DFT results

Q: What does GGA-PBE give for AlGa5As6 [No. 156]?
A: The direction-averaged hole mass m_h (harmonic mean) is 0.070 m_e.

Task: estimate the GGA-PBE result for NbC [No. 187] (on the lattice of WC).
Answer: min. optical phonon freq. at Γ (imag. as negative) 578.1 1/cm

Task: estimate the GGA-PBE result for Ti4C3N [Pm-3m].
Answer: average DOS within approximately ±0.2 eV of the Fermi level 0.222 states/eV per atom

Q: What does MACE-MPA-0+D3(BJ) (machine-learned potential) give for Na3AsS4 [No. 217]?
A: The speed of sound (longitudinal, polycrystalline) is 4.162 km/s, the shear sound speed (polycrystalline) is 2.086 km/s and the elastic-constant Debye temperature T_D is 253.6 K.

Q: What does r²SCAN give for AgRbI2 [No. 164] (at 1 GPa)?
A: The atomic volume is 36 Å³ per atom.

Q: What does LDA give for TiZrSn2O6 [No. 38]?
A: The computed smallest valence-to-conduction band gap at the same k-point is 2.052 eV.

Q: What does HSE06@PBE give for Sr2SiCO6 [No. 155] (+2% biaxial strain in the (0001) plane)?
A: The computed band gap is 5.0 eV.

Q: What does GGA-PBE give for Al2YLaO6 [No. 164]?
A: The min. optical phonon freq. at Γ (imag. as negative) is 98.15 1/cm, the relative permittivity ε_r (electronic contribution, averaged over directions) is 3.942, the mean long-wavelength refractive index is 1.985 and the linear birefringence (e-ray index minus o-ray index) is -0.042.

Task: estimate the r2SCAN+SOC result for HfTiS4 [P-4m2].
Answer: direction-averaged hole mass m_h (harmonic mean) 0.344 m_e

Task: estimate the rVV10 result for MoWSTe3 [No. 156] (+3.6% shear strain between [11-20] and [0001]) (remark: without LO-TO splitting).
Answer: top zone-centre optical mode 360 1/cm

Task: estimate the WC result for Zn2Hg2Sb2BrCl [No. 156].
Answer: average DOS within approximately ±0.2 eV of the Fermi level 0.188 states/eV per atom

Task: estimate the GGA-PBE result for Mg2SnSiO6 [R3].
Answer: atomic volume 10 Å³ per atom